[r2SCAN+rVV10] cobalt gold telluride CoAu2Te5 (space group P-1, #2): E_form = -0.1 eV atom⁻¹
[r2SCAN] lanthanum niobium oxide La2NbO4 (space group Ama2, #40): E_form = -3.2 eV atom⁻¹
[r2SCAN] KAlBi (space group Amm2): E_form = -0.2 eV atom⁻¹
[r2SCAN+rVV10] gallium tantalum selenide Ga2TaSe5 (space group P6_3/mmc, #194): E_form = -0.6 eV atom⁻¹
[r2SCAN+U] sodium iron ruthenium oxide Na2FeRuO6 (space group P2_1/c, #14): E_form = -1.4 eV atom⁻¹
[r2SCAN+rVV10] Y-Rh-Au-Cd compound Y2Rh3AuCd2 (space group P-4m2, #115): E_form = -0.6 eV atom⁻¹
[r2SCAN] Al2O3 (alumina) (space group P2_1/c, #14): E_form = -3.3 eV atom⁻¹ [observed: Al2O3 (corundum, R-3c): formation enthalpy -1675.7 kJ/mol (single crystal, 298.15 K, combustion calorimetry)]
[r2SCAN] Pd3S8 (space group R-3): E_form = -0.2 eV atom⁻¹
[r2SCAN] cadmium gallium zirconium oxide CdGa2ZrO6 (space group C2/c, #15): E_form = -2.4 eV atom⁻¹
[r2SCAN+U] VOF (space group Pmn21): E_form = -2.8 eV atom⁻¹
[r2SCAN] Nb2SrCS2 (space group P4/mmm, #123), NM calculation: E_form = -0.9 eV atom⁻¹
[r2SCAN] TiFeLa2SiN3 (space group P2_1/m, #11): E_form = -1.3 eV atom⁻¹
[r2SCAN+rVV10] tungsten zinc arsenide WZn3As4 (space group P-43m, #215): E_form = -0.1 eV atom⁻¹
[r2SCAN] molybdenum carbide Mo4C (space group P4/mmm, #123): E_form = 0.1 eV atom⁻¹
[r2SCAN] IrNiMnScY (space group P2/c, #13), NM calculation: E_form = -0.3 eV atom⁻¹
[r2SCAN+rVV10] K2NiC25NPF10 (space group P1, #1): E_form = -0.9 eV atom⁻¹
[r2SCAN] Cu-Ag-In compound Cu2AgIn3 (space group P6/mmm, #191): E_form = 0.0 eV atom⁻¹
[r2SCAN] AlGe3N5 (space group P6_3mc, #186): E_form = -0.4 eV atom⁻¹
[r2SCAN] NiPd6Se4 (space group P21212): E_form = -0.3 eV atom⁻¹
[r2SCAN+U] manganese metasilicate clinopyroxene: E_form = -2.7 eV atom⁻¹ [observed: MnSiO3 (P-1): formation enthalpy -302 kcal/mol (298 K)]
[r2SCAN] Mn-Ni-Cu-Al compound Mn2NiCu2Al (space group C2/m, #12): E_form = -0.2 eV atom⁻¹
[r2SCAN+rVV10] SnC (space group R-3): E_form = 0.1 eV atom⁻¹
[r2SCAN+rVV10] platinum tungsten selenide PtWSe3 (space group P3, #143): E_form = -0.5 eV atom⁻¹
[r2SCAN+rVV10] RuPoBr6 (space group C2, #5): E_form = -0.4 eV atom⁻¹